Simulation summary

Q: What does rev-vdW-DF2 give for Ir(acac)3* on Ir(211) with 4.4 Al* per nm² (1.82 nm² cell, acac: acetylacetonate)?
A: The longest C-O bond length within the adsorbate is 1.45 Å.